Computed values

Q: What does PBEsol give for NiCr2TiO6 (space group R3)?
A: The average volume per atom is 9.6 A^3/atom.

Task: estimate the SCAN+rVV10 result for Y4AuZn (space group P4/mmm).
Answer: density of states within about 0.2 eV of the Fermi energy 1.301 states/eV per atom

Task: estimate the r²SCAN result for TaNi6Sb (space group P4/mmm).
Answer: density of states within about 0.2 eV of the Fermi energy 0.735 states/eV per atom, G_H 81.35 GPa, E_VRH 215.6 GPa, C11 300.1 GPa, C12 163.1 GPa and C13 162.8 GPa

Task: estimate the r²SCAN+D3(BJ) result for C28H14O6 (space group P21/c) (at 8 GPa).
Answer: longest C bond length in the first coordination shell 1.450 Å and relative volume change -21.30 %